Simulation summary

Task: estimate the r2SCAN+U+rVV10 result for Cs2PbNiCl6 [Fm-3m].
Answer: average volume per atom 28.8 Å3/atom

Task: estimate the r2SCAN result for CMgY2 [P63/mmc].
Answer: ħω_p (intraband, unscreened) 1.77 eV, lowest of the three principal unscreened plasma energies 1.34 eV, lowest plasmon energy 12.30 eV, solar absorptance αs (opaque) 48 %, daylight transmittance of a 10 nm film 41 % and width of the hyperbolic region 0.00 eV